Task: estimate the HSE06 hybrid DFT result for sulfur replacing oxygen neighboring lutetium replacing hafnium in monoclinic hafnia (charge-state-specific ground-state geometry) (remark: not checked against measurements).
Answer: transition level above the valence band top at a hydrostatic volume change of -1.5% (+1/-1) 2.288 eV, transition level above the valence band top at a hydrostatic volume change of +1.5% (+1/-1) 2.405 eV, transition level above the valence band top at -2% biaxial strain in the (001) plane (+1/-1) 2.557 eV, transition level above the valence band top at +2% biaxial strain in the (001) plane (+1/-1) 2.238 eV, transition level above the valence band top at -1% strain under uniaxial stress along [100] (+1/-1) 2.308 eV and transition level above the valence band top at +1% strain under uniaxial stress along [100] (+1/-1) 2.386 eV

Task: estimate the DFT-LDA result for (B, Y)-codoped w-AlN with B on 8.33% and Y on 8.33% of cation sites (unstressed, one Al$_{40}$B$_{4}$Y$_{4}$N$_{48}$ SQS, uniform polarity inversion across the flat-layer hexagonal state).
Answer: spontaneous polarization (half the charge switched along c) 132.5 μC/cm²

Q: What does optB88-vdW//rev-vdW-DF2 give for the reaction Pt(acac)2(g) + 3/4 CH3CH2OH(g) → Pt(s) + 7/4 Hacac(g) + 3/4 CH3CHO(g) + 3/8 C2H4(g) + 1/2 CO(g) (Hacac: acetylacetone (enol), acac: acetylacetonate) (remark: this method missed its lab check, putting depositions too far uphill)?
A: The electronic reaction energy is 0.05 eV, the reaction free energy with each gas at 1 bar (200 °C) is -1.53 eV, the reaction free energy with each gas at 1 bar (300 °C) is -1.81 eV and the reaction free energy with each gas at 1 bar (400 °C) is -2.09 eV.

Task: estimate the r²SCAN+rVV10 result for a neutral N atom on Si's site in H-covered Si(001)-2×1, strained by −3.0% in its plane (2.22 nm² cell) (remark: this method missed its lab check; includes a rearrangement of the surface; the dopant has lost some of that site's bonds).
Answer: segregation energy from the ninth atomic layer to the second atomic layer (negative if favourable) -0.68 eV

Q: What does HSE06 on r²SCAN geometries give for AlAs (F-43m) with S replacing 1.56% of the As atoms (3.4×10²⁰ cm⁻³) (periodic neutral impurities, r2SCAN lattice of the undoped host, spin-orbit coupling neglected) (remark: this method missed its lab check)?
A: The theoretical change in the band gap on doping (between the host-like band edges) is -0.024 eV.

Q: What does r2SCAN meta-GGA give for an O vacancy decorated with 2 F near the interface of Al$_{2}$O$_{3}$ on an As-terminated GaAs(001) substrate (1.8 Å into amorphous Al$_{2}$O$_{3}$ from interface 1, the upper As-terminated GaAs(001) face against Al$_{2}$O$_{3}$) (remark: one site in one model; not checked against measurements)?
A: The passivation reaction energy (negative if exothermic) exchanging atoms with F2 molecules (Fermi level at mid-gap of GaAs) is -10.21 eV and the passivation reaction energy (negative if exothermic) from 2 HF, releasing H2 (Fermi level at mid-gap of GaAs) is -4.58 eV.

Q: What does r²SCAN+rVV10 give for the etch step *Zn + *OH + HF(g) → *Zn-F + H2O(g) (HF turning OH into H2O) on hydroxylated wurtzite ZnO(10-10), with 3.0 terminal OH, 3.0 bridging OH and 3.0 H2O per nm² (computational cell spanning 1.34 nm² in the surface plane)?
A: The highest occupied level of the slab (after the step, with any gaseous product gone, relative to vacuum) is -6.13 eV, the lowest unoccupied level of the slab (after the step, with any gaseous product gone, relative to vacuum) is -4.36 eV and the change in the cell's outward dipole (after the step, with any gaseous product gone, from the surface before the step) is -0.21 e Å.

Task: estimate the TASK result for an O vacancy near the interface of HfO2/SiO2 on Si(001) (0.9 Å into the amorphous HfO2 from interface 3, the second interface of SiO2 with HfO2, at a site bonded to 2 Hf + 1 Si) (remark: one site in one model; includes a wider rearrangement of the stack; its rebonding leaves an atom further out short of a bond; not converged with the cell's size; a lower structure may be missing; the same calculation in HSE06 missed its lab check).
Answer: effective correlation energy U (charge +1) -2.18 eV

Q: What does rev-vdW-DF2 give for Ta((CH3)3CN) adsorbed on Al-terminated Al3Ta(110) precovered with 17.2 Al per nm² (1.4 nm² of surface per periodic cell) (remark: the surface itself rearranges; the layer rearranges into a higher form than its reference, and a lower one may exist; an adsorbed state may be short-lived)?
A: The net Bader charge on the adsorbate is -2.13 e, the work function change on adsorption is -0.71 eV and the highest harmonic wavenumber of the adsorbate is 3006 cm-1.

Task: estimate the BEEF-vdW on rev-vdW-DF2 geometries result for an ordered monolayer of the thiol C10H5F17S (R-SH → RS* + ½ H2, R = 1H,1H,2H,2H-perfluorodecyl) on unmodified rhodium (111) (grafting density 3.22 molecules/nm², 2 per simulation cell) (remark: not checked against measurements).
Answer: reaction energy per molecule (from the uncoated surface and the gas, negative if favourable) -2.43 eV and work function of the uncoated surface 5.36 eV

Task: estimate the DFT (PBEsol) result for Mn substituting for Co at the coincidence interface of Si-terminated CoSi2(111) with N-terminated wurtzite AlN(000-1) (1 solute per 1.10 nm², 9:13 surface unit cell match, twist angle 13.9°, AlN strain 0.7% and 0.7%) (remark: not checked against measurements; an idealized interface, with no sites tried inside the AlN).
Answer: segregation energy from a substitutional site in bulk CoSi2 (negative if bound) (most stable site) -1.07 eV

Q: What does rev-vdW-DF2 give for Ti(N(CH3)2)2Cl2 adsorbed on Al-terminated Al3Ti(110) precovered with 7.1 CH3 per nm² (1.4 nm² of surface per periodic cell) (remark: an adsorbed state may be short-lived; the layer has a lower arrangement that the search missed; the layer is metastable)?
A: The longest Ti-N bond length within the adsorbate is 1.88 Å, the longest C-N bond length within the adsorbate is 1.46 Å and the Ti-Cl bond length within the adsorbate is 2.25 Å.

Task: estimate the HISS result for a native silicon interstitial neighboring a substitutional bismuth impurity in c-silicon (spin-polarized, total moment 1 μB at charge state +2 and 0 μB at charge state +1, not the lowest-energy structure but a metastable one at charge state +1) (remark: one charge is never the lowest (negative U); it has rearranged away from the named sites; the pair isn't bound at some charges; such values missed their lab check).
Answer: emission width at 0 K (electron capture at charge +2) 0.12 eV and emission width at 0 K (hole capture at charge +1) 0.18 eV

Task: estimate the r²SCAN on HSE06 geometries result for platinum replacing silicon in 3C-silicon carbide (space group F$\bar{4}$3m, no. 216) (3C polytype, charge +1, spin 1/2, about C1 symmetry, nucleus: C with 3 Si at 1.86 to 1.91 Å and 1 Pt at 2.02 Å, 2.02 Å from the atom with the most spin).
Answer: net spin on the atom (in its Voronoi cell) 0.113 electrons

Task: estimate the optB86b-vdW on r²SCAN geometries result for Ir solute in titanium (space group P6$_{3}$/mmc, no. 194) (remark: the same calculation in r2SCAN missed its lab check on differences between solutes; this route is in doubt).
Answer: equilibrium activation energy of diffusion by vacancies, from its most stable site 2.78 eV

Task: estimate the rev-vdW-DF2 result for HI adsorbed on Si-terminated TaSi2(10-12) precovered with 7.9 Si per nm² (1.53 nm² cell).
Answer: net Bader charge on the adsorbate -0.11 e, work function change on adsorption 0.13 eV and highest harmonic wavenumber of the adsorbate 1654 cm-1